Computed values

ordered Ge₁.₅Si₁.₅N₄ in R3, no. 146, neutral silicon monovacancy, 28-atom supercell by PBE => net spin magnetization integrated over the cell 4.001 Bohr magnetons, highest spin magnetic moment among all atomic sites 0.492 Bohr magnetons
WMoO6 in P21/m, N substituting for O (site 6 of 6), 4.17% N by optB88-vdW => net spin magnetization integrated over the cell 1 Bohr magnetons, highest spin magnetic moment among all atomic sites 0.744 Bohr magnetons
CsBrF₄ in Immm, no. 71, neutral cesium monovacancy, 24-atom supercell by LDA => net spin magnetization integrated over the cell 0.992 Bohr magnetons, highest spin magnetic moment among all atomic sites 0.151 Bohr magnetons
ringwoodite (Mg₂SiO₄), neutral antisite magnesium on the silicon sublattice, 56-atom supercell by PBEsol => net spin magnetization integrated over the cell 2 Bohr magnetons, highest spin magnetic moment among all atomic sites 0.232 Bohr magnetons
ordered Sc₀.₅Al₀.₅N in P4/mmm, no. 123, neutral aluminum monovacancy, 32-atom supercell by r²SCAN (remark: doubtful) => net spin magnetization integrated over the cell 1.061 Bohr magnetons
InSrAs in P3m1, no. 156, sodium replacing strontium, with 16.7% sodium by PBE0 (remark: doubtful) => net spin magnetization integrated over the cell 0.500 Bohr magnetons, highest spin magnetic moment among all atomic sites 0.025 Bohr magnetons
Cd₂PI in R3m, no. 160, silicon replacing phosphorus, 1 of 7 replaced by PBE+D3(BJ) (remark: doubtful: the moment doesn't fit the electron count, so bands are partly filled on this k-mesh) => net spin magnetization integrated over the cell 0.553 Bohr magnetons, highest spin magnetic moment among all atomic sites 0.053 Bohr magnetons
zinc-blende MgSe in F4̄3m, no. 216, gold replacing magnesium, 1 of 27 replaced by PBEsol+D3 => net spin magnetization integrated over the cell 0.996 Bohr magnetons, highest spin magnetic moment among all atomic sites 0.238 Bohr magnetons
NiKPS₄ in P4₂/mnm, no. 136, neutral potassium monovacancy, 28-atom supercell by WC => net spin magnetization integrated over the cell 1 Bohr magnetons, highest spin magnetic moment among all atomic sites 0.181 Bohr magnetons
ordered In₀.₂Ga₀.₄Al₀.₄As in Imm2, no. 44, neutral gallium monovacancy (site 2 of 2), 30-atom supercell by LDA (remark: doubtful: the moment doesn't fit the electron count, so bands are partly filled on this k-mesh) => net spin magnetization integrated over the cell 0.809 Bohr magnetons, highest spin magnetic moment among all atomic sites 0.060 Bohr magnetons
ordered CoSi₀.₂₅Ge₀.₇₅ in R3, no. 146, iron replacing cobalt (next to 6 Co, 6 Ge and 1 Si), 25% Fe doping, in-plane biaxial strain of -1%, (0001) orientation (pseudocubic {111}) by PBEsol => net spin magnetization integrated over the cell 1.075 Bohr magnetons, highest spin magnetic moment among all atomic sites 0.546 Bohr magnetons
Ti₃Mg₂O₈ in P6₃mc, no. 186, silver replacing magnesium (4-fold site), 1 of 4 replaced by r2SCAN+rVV10 => net spin magnetization integrated over the cell 1 Bohr magnetons, highest spin magnetic moment among all atomic sites 0.368 Bohr magnetons